Simulation summary

Calculations on a 6-atom Cu cluster on monolayer MoS2 (unreacted with the surface) with HSE06+D3(BJ)//r2SCAN+rVV10 (remark: the same calculation in r2SCAN+rVV10 missed its lab check) yield an energy of the heaped or upright form less the flat-lying form of -0.19 eV.
With r2SCAN+rVV10, we obtain for Pd_6/hydroxylated α-Al₂O₃(0001) with 15.3 μ-OH per nm² (unreacted with the surface) (remark: this method missed its lab check; may include a change of the surface itself; the flat form may be barely stable, or a saddle; the flat form isn't level) an energy of the heaped or upright form less the flat-lying form of -1.83 eV.
With HSE06+D3(BJ)//r2SCAN+rVV10, we obtain for Mo4 adsorbed on CH₃-terminated α-cristobalite SiO₂(101) (4.9 Si-CH₃/nm²) (unreacted with the surface) (remark: the same calculation in r2SCAN+rVV10 missed its lab check) an energy of the heaped or upright form less the flat-lying form of -0.39 eV.
Calculations on 5-atom molybdenum cluster on the (100) surface of copper (unreacted with the surface) with r2SCAN+rVV10 (remark: this method missed its lab check; rests on an intact structure that is metastable against reacting with the surface; the program warned about an electronic state) yield an energy of the heaped or upright form less the flat-lying form of -0.04 eV.
Calculations on a 2-atom Ag cluster on TiN(111), with a full layer of F in the places of the next N (unreacted with the surface) with r2SCAN+rVV10 (remark: this method missed its lab check; an idealized termination) yield an energy of the heaped or upright form less the flat-lying form of 0.01 eV.
With RPBE, we obtain for a 6-atom Ir cluster on bare RuO2(110) (unreacted with the surface) (remark: the same calculation in r2SCAN+rVV10 missed its lab check; the slab's magnetism may be an artefact) an energy of the heaped or upright form less the flat-lying form of -0.57 eV.
With r2SCAN+rVV10, we obtain for an adsorbed molybdenum cluster of 4 atoms on clean GaN(10-10) (unreacted with the surface) (remark: this method missed its lab check; rests on an intact structure that is metastable against reacting with the surface) an energy of the heaped or upright form less the flat-lying form of 0.73 eV.
With RPBE, we obtain for a 6-atom Ni cluster on bare cubic TaN(100), distorted (unreacted with the surface) (remark: the same calculation in r2SCAN+rVV10 missed its lab check; rests on an intact structure that is metastable against reacting with the surface; the heaped form may be barely stable, or a saddle; a soft, vacancy-free slab, unlike the real crystal; the flat form isn't level) an energy of the heaped or upright form less the flat-lying form of 0.50 eV.
With r2SCAN+rVV10, we obtain for a 5-atom Au cluster on bare ZrN(100) (unreacted with the surface) (remark: this method missed its lab check; a larger cell may hold a lower, longer shape; the program warned about an electronic state) an energy of the heaped or upright form less the flat-lying form of 0.51 eV.
With DFT-PBEsol, we obtain for a 5-atom Cu cluster on Ru(0001), with a full layer of H in fcc hollows (unreacted with the surface) (remark: the same calculation in r2SCAN+rVV10 missed its lab check) an energy of the heaped or upright form less the flat-lying form of 0.15 eV.
With DFT-PBEsol, we obtain for an adsorbed iridium cluster of 5 atoms on clean MgO(100) (unreacted with the surface) (remark: the same calculation in r2SCAN+rVV10 missed its lab check; a larger cell may hold a lower, longer shape; the program warned about an electronic state; the flat form isn't level) an energy of the heaped or upright form less the flat-lying form of -1.88 eV.
Calculations on a 5-atom Au cluster on Si(111), with one CH3 on each top Si atom (unreacted with the surface) with r2SCAN+rVV10 (remark: this method missed its lab check; a larger cell may hold a lower, longer shape; the program warned about an electronic state) yield an energy of the heaped or upright form less the flat-lying form of 0.15 eV.
Calculations on a 3-atom antimony nucleus on the graphene surface (unreacted with the surface) with r2SCAN+rVV10 (remark: this method missed its lab check) yield an energy of the heaped or upright form less the flat-lying form of 0.13 eV.
Calculations on a 3-atom Au cluster on monolayer h-BN (unreacted with the surface) with DFT-PBEsol (remark: the same calculation in r2SCAN+rVV10 missed its lab check; the flat form may be barely stable, or a saddle; the flat form isn't level) yield an energy of the heaped or upright form less the flat-lying form of -0.50 eV.
With DFT-PBEsol, we obtain for 6-atom molybdenum cluster on the (111) surface of silver (unreacted with the surface) (remark: the same calculation in r2SCAN+rVV10 missed its lab check; rests on an intact structure that is metastable against reacting with the surface) an energy of the heaped or upright form less the flat-lying form of -0.06 eV.
Calculations on a 3-atom Au cluster on Mo(110) (unreacted with the surface) with DFT-PBEsol (remark: the same calculation in r2SCAN+rVV10 missed its lab check) yield an energy of the heaped or upright form less the flat-lying form of 1.34 eV.